Simulation summary

Calculations on the aqueous oxidation of the Si-Si bond of Si(OSiH3)(SiH3)2-SiH3 (a cluster model of silicon under its native oxide) by peracetic acid (3 further explicit waters, etchant at 1 mol/L, multistep oxidation) with ωB97M-V/SMD//B3LYP-D4 (remark: this method missed its lab check) yield a gas-phase electronic energy term in the Gibbs free energy barrier ΔG‡ at 25 °C of 90.9 kJ mol⁻¹, a continuum solvation contribution to ΔG‡ at 25 °C of -55.5 kJ mol⁻¹, a ZPE correction to the activation free energy at 25 °C of 2.6 kJ mol⁻¹, a ΔH_therm contribution to ΔG‡(25 °C) of -0.8 kJ mol⁻¹ and a −TΔ‡S (25 °C) of 59.3 kJ mol⁻¹.

With ωB97M-V/SMD//B3LYP-D4, we obtain for the aqueous oxidation of the Si-Si bond of SiH3-SiH3 (a cluster model of silicon) by H2O2 with HF (3 extra explicit H2O, preassociated etchant at 1 mol/L, concerted oxidation) (remark: this method missed its lab check) a gas-phase electronic energy term in the Gibbs free energy barrier ΔG‡ at 25 °C of 111.6 kJ mol⁻¹, a continuum solvation contribution to ΔG‡ at 25 °C of -21.7 kJ mol⁻¹, a ZPE correction to the activation free energy at 25 °C of -3.5 kJ mol⁻¹, a ΔH_therm contribution to ΔG‡(25 °C) of -0.4 kJ mol⁻¹ and a −TΔ‡S (25 °C) of 47.3 kJ mol⁻¹.

Calculations on the aqueous-phase oxidation of Ge(SiH3)(OH)2-SiH3 (a model cluster for SiGe) with H2SO5 at the Ge-Si bond (stepwise oxidation mechanism, with 3 additional explicit waters, etchant as a preformed complex at 1 M) with ωB97M-V/SMD//B3LYP-D4 (remark: this method missed its lab check; a lower path may exist; ωB97M-V's barriers for Ge and SiGe are far above those from measured etch rates) yield a gas-phase electronic energy term in the Gibbs free energy barrier ΔG‡ at 25 °C of 41.8 kJ mol⁻¹, a continuum solvation contribution to ΔG‡ at 25 °C of -0.9 kJ mol⁻¹, a ZPE correction to the activation free energy at 25 °C of 0.1 kJ mol⁻¹, a ΔH_therm contribution to ΔG‡(25 °C) of 1.0 kJ mol⁻¹ and a −TΔ‡S (25 °C) of 52.3 kJ mol⁻¹.

With ωB97M-V/SMD//B3LYP-D4, we obtain for the reaction Si(OH)2F-OSi(OH)3 + HF + CH3COOH (aq, Si-O cleavage, SiO2 cluster model) (associative mechanism, 3 additional explicit waters, preformed etchant complex at 1 mol/L) (remark: this method missed its lab check) a gas-phase electronic energy term in the Gibbs free energy barrier ΔG‡ at 25 °C of -41.7 kJ mol⁻¹, a continuum solvation contribution to ΔG‡ at 25 °C of 2.2 kJ mol⁻¹, a ZPE correction to the activation free energy at 25 °C of 7.0 kJ mol⁻¹, a ΔH_therm contribution to ΔG‡(25 °C) of -6.1 kJ mol⁻¹ and a −TΔ‡S (25 °C) of 72.6 kJ mol⁻¹.

With ωB97M-V/SMD//B3LYP-D4, we obtain for the hydrolysis of the Si–Cl bond of SiCl2(OH)-Cl in water (+3 explicit H2O, pure H2O, associative) (remark: this method missed its lab check) a gas-phase electronic energy term in the Gibbs free energy barrier ΔG‡ at 25 °C of 30.3 kJ mol⁻¹, a continuum solvation contribution to ΔG‡ at 25 °C of -47.0 kJ mol⁻¹, a ZPE correction to the activation free energy at 25 °C of 7.4 kJ mol⁻¹, a ΔH_therm contribution to ΔG‡(25 °C) of 1.2 kJ mol⁻¹ and a −TΔ‡S (25 °C) of 41.9 kJ mol⁻¹.

With ωB97M-V/SMD//B3LYP-D4, we obtain for the reaction of HCl(aq) with the low-k SiOCH model cluster Si(CH3)(OH)2-OSiH3 that cleaves the Si–O bond (associative mechanism, 3 additional explicit waters, preformed etchant complex at 1 mol/L) (remark: this method missed its lab check) a gas-phase electronic energy term in the Gibbs free energy barrier ΔG‡ at 25 °C of -11.1 kJ mol⁻¹, a continuum solvation contribution to ΔG‡ at 25 °C of 42.2 kJ mol⁻¹, a ZPE correction to the activation free energy at 25 °C of 1.2 kJ mol⁻¹, a ΔH_therm contribution to ΔG‡(25 °C) of 1.4 kJ mol⁻¹ and a −TΔ‡S (25 °C) of 49.9 kJ mol⁻¹.

Calculations on NH3-assisted hydrolysis of the Si–N bond in the silicon nitride cluster model Si(NH2)2F-NHSiH3 in aqueous solution (extra explicit waters: 3, etchant: 1 M, mechanism: associative) with ωB97M-V/SMD//B3LYP-D4 (remark: this method missed its lab check; probably overstates the barrier, as another protonated group would leave first; another path, with a much lower barrier, may be taken instead; ωB97M-V's Si-N barriers are far below those from measured etch rates) yield a gas-phase electronic energy term in the Gibbs free energy barrier ΔG‡ at 25 °C of 112.0 kJ mol⁻¹, a continuum solvation contribution to ΔG‡ at 25 °C of -42.1 kJ mol⁻¹, a ZPE correction to the activation free energy at 25 °C of -14.6 kJ mol⁻¹, a ΔH_therm contribution to ΔG‡(25 °C) of 1.4 kJ mol⁻¹ and a −TΔ‡S (25 °C) of -5.0 kJ mol⁻¹.

With ωB97M-V/SMD//B3LYP-D4, we obtain for the aqueous reaction between HF and SiCl3-Cl that breaks the Si–Cl bond (extra explicit waters: 3, etchant: 1 M, mechanism: associative) (remark: this method missed its lab check) a gas-phase electronic energy term in the Gibbs free energy barrier ΔG‡ at 25 °C of 30.7 kJ mol⁻¹, a continuum solvation contribution to ΔG‡ at 25 °C of -25.5 kJ mol⁻¹, a ZPE correction to the activation free energy at 25 °C of 2.9 kJ mol⁻¹, a ΔH_therm contribution to ΔG‡(25 °C) of 0.7 kJ mol⁻¹ and a −TΔ‡S (25 °C) of 49.2 kJ mol⁻¹.